crystal	case	functional	remark	defect-induced Δ(E_band − E_F) in cation plane 1 [eV]	defect-induced Δ(E_band − E_F) in cation plane 2 [eV]	defect-induced Δ(E_band − E_F) in cation plane 3 [eV]	defect-induced Δ(E_band − E_F) in cation plane 4 [eV]	defect-induced Δ(E_band − E_F) in cation plane 5 [eV]	defect-induced Δ(E_band − E_F) in cation plane 6 [eV]
short-circuited metal-insulator-metal stack (metal: W(110), insulator: wurtzite AlN(0001))	8 cation planes thick, bcc W strained to fit the film, abrupt single-domain model, polarized from bottom to top, with one N vacancy in the layer of cation plane 2 from the bottom, one per 42 Å², neutral cell, planes counted from the interface that the polarization points away from	r2SCAN+rVV10	not checked against measurements	-0.03	-0.57	-0.27	-0.21	-0.17	-0.12
short-circuited W(110)/Pca2_1-Hf0.5Zr0.5O2(001)/W(110) heterostructure	8 cation planes thick, ordered alloy, bcc W strained to fit the film, abrupt single-domain model, polarization counted from cubic fluorite, polarized from bottom to top, with one added O atom in the top electrode, one per 79 Å², neutral cell, planes counted from the interface that the polarization points away from	r2SCAN+rVV10	not checked against measurements	0.00	0.00	0.00	0.00	0.00	-0.01